First-principles data

Compound & Case & Theory & Remark & Surface stress σ$_s$ parallel to the 3.77 Å side of the cell (+ tensile, − compressive) [N/m] & Surface stress σ$_s$ perpendicular to the 3.77 Å cell vector (negative if compressive) [N/m] & Surface shear stress magnitude along the 3.77 Å cell vector [N/m] \\
\hline
isolated TiO$_2$(101) slab of 2 cation layers cleaved from bulk anatase (I41/amd) & clean surface & r2SCAN+rVV10 & not checked against measurements & 1.77 & 0.17 & 0.00 \\